DFT results

At the r2SCAN level, antipolar orthorhombic (Pbca) Hf$_{0.5}$Zr$_{0.5}$O$_2$ doped with 12.5 cat.% Y, charge-compensated by oxygen vacancies on 3.12% of the O sites (epitaxial constraint: polar phase (111), biaxial strain 0%, orientation of lowest energy for this phase, 1 SQS, Hf$_{14}$Zr$_{14}$Y$_4$O$_{62}$) (remark: not checked against measurements) shows a min(a$_{pc}$, b$_{pc}$, c$_{pc}$) of 5.077 Å, an intermediate pseudocubic lattice parameter of 5.146 Å and a longest edge of the pseudocubic cell of 5.250 Å.